formula  system  method  remark  quadrupole coupling C_Q of ¹⁷O [MHz]
underdense amorphous InGaZnO4 of density 4.75 g/cm³  O atom (bonded to 1 In, 1 Ga and 1 Zn; 3.67 Å from the defect) at interstitial H (charge +1; as a hydroxyl; nearest metals Zn at 2.4 Å, In at 2.5 Å, Zn at 2.6 Å, Ga at 3.3 Å and Ga at 3.7 Å)  LAK on r²SCAN geometries  such values missed their lab check; a learned potential made the glass  5.05